Simulation summary

When the trigonal MnS2Zn(10-10) surface (space group P3m1, No. 156) (outermost layer MnS, subsurface ZnS, from the bulk band edges) is calculated with HSE06, the conduction band minimum below the vacuum level is 3.18 eV.
When the (101) surface of chalcopyrite InGaP2 (space group I-42d) (ending in half a plane of P over In, from the bulk band edges) is calculated with HSE06, the conduction band minimum below the vacuum level is 3.29 eV.
We ran HSE06 on the (011) facet of monoclinic barium orthogermanate (Ba2GeO4) (space group P21/c, No. 14) (outermost layer 2 O, subsurface Ba, from the bulk band edges) and found that its conduction band minimum below the vacuum level is 0.14 eV.
We ran r2SCAN on the orthorhombic CaO6SrTi2(100) surface (space group Pmc21, No. 26) (outermost layer CaO, subsurface O, from the bulk band edges) and found that its conduction band minimum below the vacuum level is 1.68 eV.